* NiPS (Pca2$_{1}$, No. 29), neutral S monovacancy (VS), 24-atom cell, from the pure elements: BLYP (remark: doubtful: it includes the strain energy of another functional's geometry) formation energy 0.68 eV
* TiCu$_{3}$LiTe$_{4}$ (P$\bar{4}$3m, No. 215), neutral Te monovacancy (VTe), 36-atom cell, from the pure elements: SCAN+rVV10 (remark: doubtful: it includes the strain energy of another functional's geometry) formation energy 3.82 eV
* cubic MgRbCl$_{3}$, neutral Cl monovacancy (VCl), 40-atom cell, from the pure elements: PBEsol formation energy 4.37 eV
* NiHf$_{2}$Si$_{3}$ (Fmmm, No. 69), neutral Ni monovacancy (VNi), 36-atom cell, from the pure elements: PET-OMat-S (machine-learned potential) formation energy 1.19 eV
* Ti5Te8 (C2/m), neutral Te vacancy (site 2 of 3), 26-atom cell, Te-rich: HSE06 (remark: doubtful: it includes the strain energy of another functional's geometry) formation energy 2.57 eV
* Cu$_{5}$Rh$_{2}$ (P$\bar{1}$, No. 2), neutral Rh monovacancy (VRh), 28-atom cell, Cu-rich: optPBE-vdW (remark: doubtful: it includes the strain energy of another functional's geometry) formation energy 0.71 eV
* AgPdY$_{2}$ (P4/mmm, No. 123), neutral Y interstitial (Y$_\text{i}$), 32-atom cell, from the pure elements: HSE06 (remark: doubtful: it includes the strain energy of another functional's geometry) formation energy 3.84 eV
* Zr3TiO (Pm-3m), neutral O vacancy, 35-atom cell, from the pure elements: HSE06 (remark: doubtful: it includes the strain energy of another functional's geometry) formation energy 6.32 eV